First-principles data

crystal & space group & system & theory & result \\
\hline
Ga3AlP3As & Cm & biaxially strained by +3% in the (010) plane & GFN1-xTB (tight binding) & volume 23.4 Å^3/atom \\
PdPtSbBi & P3m1 & - & DFT (PBE) & bulk modulus B_0 104 GPa \\
MnSe & R-3m & P = 2 GPa & LAK & total magnetic moment per atom 0.00 μB per atom \\
Te & Pm-3m & under +1.12% shear between [100] and [001] & r2SCAN meta-GGA & N(E) within ~0.2 eV of E_F 0.544 states/eV per atom; ⟨v_F⟩ 16.11 10⁵ m/s; energy difference ΔE with respect to the unstrained lattice 0.029 meV per atom; τ_shear 0.037 GPa \\
In3Ga4AlN8 & Pm & - & DFT (PBE) & mean bond length between the N site and its 4 nearest neighbours 2.046 Å \\
MgZnSe2 & Imma & - & DFT-LDA & volume 19.1 Å^3/atom \\
Ga4AlIn3Sb8 & R3m & - & DFT-LDA & bulk modulus B_0 51 GPa \\
KPtCoF5 & Imma & - & PBE+U & cell length a 6.289 Å; b-axis length 7.465 Å; lattice parameter c 10.76 Å \\